First-principles data

α-quartz SiO2(0001) with 9.7 geminal silanols per nm², etch step (*O)2Si(OH)2 + H2O(g) + NH3(g) → (*O)Si(OH)3 + *OH + NH3(g) (H2O breaking the Si-O back bond, with NH3 as the proton's relay), 1.44 nm² cell by r²SCAN+rVV10 (remark: this method missed its lab check on barriers; a better way to the gas may need less) → effective barrier (largest energy rise from an earlier to a later state along the pathway, including desorption) 1.64 eV